DFT results

Within r²SCAN+rVV10, C7H15ClN2O4 (P1) is found to have a number of 2p electrons per nitrogen atom in filled states of 3.4, an occupied N 2p band center relative to the valence band maximum of -5.42 eV, a number of 3p electrons per chlorine atom in filled states of 1.4 and an occupied Cl 3p band center relative to the valence band maximum of -8.06 eV.

CaLaPtAg (Amm2) was studied in r2SCAN, where its number of 4d electrons per silver atom in filled states equals 9.8 and its centroid of the occupied Ag 4d PDOS (EF = 0) equals -5.36 eV.

ScTiCoIr (F4̄3m) was studied in r2SCAN, where its number of 5d electrons per iridium atom in filled states equals 8.0 and its centroid of the occupied Ir 5d PDOS (EF = 0) equals -3.55 eV.

Within r2SCAN, YMg₂Au (Cmcm) is found to have a number of 4d electrons per yttrium atom in filled states of 2.4, a centroid of the occupied Y 4d PDOS (EF = 0) of -1.78 eV, a number of 5d electrons per gold atom in filled states of 9.7 and a centroid of the occupied Au 5d PDOS (EF = 0) of -5.31 eV.

Within r2SCAN, BiNbO₄ (I4₁/a) is found to have a number of 2p electrons per oxygen atom in filled states of 4.9 and an occupied O 2p band center relative to the valence band maximum of -2.85 eV.

MgPtAsO₆ (P3̄1c) was studied in r2SCAN, where its number of 5d electrons per platinum atom in filled states equals 7.4, its centroid of the occupied Pt 5d PDOS (EF = 0) equals -4.26 eV, its number of 4s electrons per arsenic atom in filled states equals 0.7, its centroid of the occupied As 4s PDOS (EF = 0) equals -9.74 eV, its number of 4p electrons per arsenic atom in filled states equals 1.1 and its centroid of the occupied As 4p PDOS (EF = 0) equals -6.16 eV.

La₃Pd₂Sn₂ (Pbcm) was studied in r2SCAN, where its number of 5d electrons per lanthanum atom in filled states equals 2.1, its centroid of the occupied La 5d PDOS (EF = 0) equals -2.05 eV, its number of 4f electrons per lanthanum atom in filled states equals 0.2, its centroid of the occupied La 4f PDOS (EF = 0) equals -1.63 eV, its number of 4d electrons per palladium atom in filled states equals 9.3 and its centroid of the occupied Pd 4d PDOS (EF = 0) equals -3.36 eV.

Within r2SCAN, Dy₆Ni₂Sn (Immm) is found to have a number of 5p electrons per tin atom in filled states of 3.1 and a centroid of the occupied Sn 5p PDOS (EF = 0) of -2.46 eV.